Calculated properties

[r²SCAN+rVV10] PbZn₂Br₆ (space group C2/c, No. 15): mean Bader basin volume (Pb) = 25.6 Å³, mean Bader basin volume (Zn) = 13.9 Å³, mean Bader basin volume (Br) = 37.8 Å³
[r2SCAN meta-GGA] Ir₄PtAl₅ (space group P4/mmm, No. 123): bulk modulus = 239 GPa
[r2SCAN meta-GGA] RuPdPt₂ (space group P4/mmm, No. 123): nearest neighbours (Ru–Pt) = 2.69 Å, nearest neighbours (Pd–Pd) = 2.74 Å
[r²SCAN+U+rVV10] FeRu₂(CO)₆Cl₆·8H₂O (space group P1̄, No. 2): distance to the next valence band of its spin = 1.67 eV, distance to the valence top of the other spin = 1.16 eV
[r²SCAN+rVV10] RbLiYI5 (space group C2/c): mean Bader basin volume (Rb) = 31.4 Å³, mean Bader basin volume (Li) = 4.2 Å³, mean Bader basin volume (Y) = 15.9 Å³, mean Bader basin volume (I) = 55.9 Å³
[r2SCAN meta-GGA] Pd₂Cu₃Au (space group P4/mmm, No. 123): states at the Fermi level per eV per atom of its element (Pd 4d) = 0.20, states at the Fermi level per eV per atom of its element (Cu 3d) = 0.12, states at the Fermi level per eV per atom of its element (Au 5d) = 0.054
[r²SCAN+U] CoMnCrO4 (space group P4122): electron effective mass = 0.77 electron masses
[r2SCAN meta-GGA] CrCo3Ni4 (space group I4/mmm): nearest neighbours (Co–Co) = 2.45 Å, nearest neighbours (Cr–Co) = 2.45 Å, nearest neighbours (Ni–Ni) = 2.45 Å